DFT results

Within transition-state theory with Eckart tunneling on PBE0-D3(BJ)//ωB97X-D3(BJ), the vapor-phase conversion of Pt(CH3)2(CO)2 and CH3 into Pt(CH2)(CH3)(CO)2 and CH4 by an abstraction mechanism (remark: not checked against measurements) is found to have a log10 k at 100 °C (high-pressure limit, k in cm³ molecule⁻¹ s⁻¹) of -16.7, a log10 k at 200 °C (high-pressure limit, k in cm³ molecule⁻¹ s⁻¹) of -16.1, a log10 k at 300 °C (high-pressure limit, k in cm³ molecule⁻¹ s⁻¹) of -15.6 and a log10 k at 400 °C (high-pressure limit, k in cm³ molecule⁻¹ s⁻¹) of -15.2. the gas-phase insertion reaction of SiHCl with Sn(CH3)4 giving Sn(SiHClCH3)(CH3)3 was studied in transition-state theory with Eckart tunneling on r2SCAN-D4//ωB97X-D3(BJ) (remark: the same calculation in ωB97M-V missed its lab check on rates; may be far slower at low pressure), where its log10 k at 100 °C (high-pressure limit, k in cm³ molecule⁻¹ s⁻¹) equals -13.7, its log10 k at 200 °C (high-pressure limit, k in cm³ molecule⁻¹ s⁻¹) equals -13.8, its log10 k at 300 °C (high-pressure limit, k in cm³ molecule⁻¹ s⁻¹) equals -13.8 and its log10 k at 400 °C (high-pressure limit, k in cm³ molecule⁻¹ s⁻¹) equals -13.8. the homogeneous gas reaction in which NbBr5 and SiCl4 swap ligands to yield NbBr4Cl and SiBrCl3 was studied in transition-state theory with Eckart tunneling on r2SCAN-D4//ωB97X-D3(BJ) (remark: not checked against measurements), where its log10 k at 100 °C (high-pressure limit, k in cm³ molecule⁻¹ s⁻¹) equals -29.6, its log10 k at 200 °C (high-pressure limit, k in cm³ molecule⁻¹ s⁻¹) equals -26.6, its log10 k at 300 °C (high-pressure limit, k in cm³ molecule⁻¹ s⁻¹) equals -24.6 and its log10 k at 400 °C (high-pressure limit, k in cm³ molecule⁻¹ s⁻¹) equals -23.2. Within transition-state theory with Eckart tunneling on r2SCAN-D4//ωB97X-D3(BJ), the protolytic elimination of H2 from SiH(CH3)3 + CH3CH2OH to form Si(CH3)3(OCH2CH3) in the gas phase (remark: the same calculation in ωB97M-V missed its lab check on rates) is found to have a log10 k at 100 °C (high-pressure limit, k in cm³ molecule⁻¹ s⁻¹) of -32.4, a log10 k at 200 °C (high-pressure limit, k in cm³ molecule⁻¹ s⁻¹) of -28.7, a log10 k at 300 °C (high-pressure limit, k in cm³ molecule⁻¹ s⁻¹) of -26.2 and a log10 k at 400 °C (high-pressure limit, k in cm³ molecule⁻¹ s⁻¹) of -24.4. Within transition-state theory with Eckart tunneling on ωB97M-V//ωB97X-D3(BJ), the protolytic elimination of HF from Ir(CH3O)2F4 + CH3OH to form Ir(CH3O)3F3 in the gas phase (remark: this method missed its lab check on rates; strong spin-orbit coupling is left out) is found to have a log10 k at 100 °C (high-pressure limit, k in cm³ molecule⁻¹ s⁻¹) of -28.7, a log10 k at 200 °C (high-pressure limit, k in cm³ molecule⁻¹ s⁻¹) of -25.5, a log10 k at 300 °C (high-pressure limit, k in cm³ molecule⁻¹ s⁻¹) of -23.4 and a log10 k at 400 °C (high-pressure limit, k in cm³ molecule⁻¹ s⁻¹) of -21.8. the gas-phase abstraction MoBr4 + SiCl3 → MoBr3 + SiBrCl3 was studied in transition-state theory with Eckart tunneling on r2SCAN-D4//ωB97X-D3(BJ) (remark: not checked against measurements; overstated, as the saddle lies below the reactants), where its log10 k at 100 °C (high-pressure limit, k in cm³ molecule⁻¹ s⁻¹) equals -16.0, its log10 k at 200 °C (high-pressure limit, k in cm³ molecule⁻¹ s⁻¹) equals -15.9, its log10 k at 300 °C (high-pressure limit, k in cm³ molecule⁻¹ s⁻¹) equals -15.8 and its log10 k at 400 °C (high-pressure limit, k in cm³ molecule⁻¹ s⁻¹) equals -15.7. Within transition-state theory with Eckart tunneling on PW6B95-D3(BJ)//ωB97X-D3(BJ), the protolytic elimination of HCl from SnCl3I + HI to form SnCl2I2 in the gas phase (remark: the same calculation in ωB97M-V missed its lab check on rates) is found to have a log10 k at 100 °C (high-pressure limit, k in cm³ molecule⁻¹ s⁻¹) of -22.7, a log10 k at 200 °C (high-pressure limit, k in cm³ molecule⁻¹ s⁻¹) of -20.7, a log10 k at 300 °C (high-pressure limit, k in cm³ molecule⁻¹ s⁻¹) of -19.4 and a log10 k at 400 °C (high-pressure limit, k in cm³ molecule⁻¹ s⁻¹) of -18.4. the protolytic elimination of HBr from BBr2F + HF to form BBrF2 in the gas phase was studied in transition-state theory with Eckart tunneling on r2SCAN-D4//ωB97X-D3(BJ) (remark: the same calculation in ωB97M-V missed its lab check on rates), where its log10 k at 100 °C (high-pressure limit, k in cm³ molecule⁻¹ s⁻¹) equals -17.2, its log10 k at 200 °C (high-pressure limit, k in cm³ molecule⁻¹ s⁻¹) equals -16.3, its log10 k at 300 °C (high-pressure limit, k in cm³ molecule⁻¹ s⁻¹) equals -15.7 and its log10 k at 400 °C (high-pressure limit, k in cm³ molecule⁻¹ s⁻¹) equals -15.2.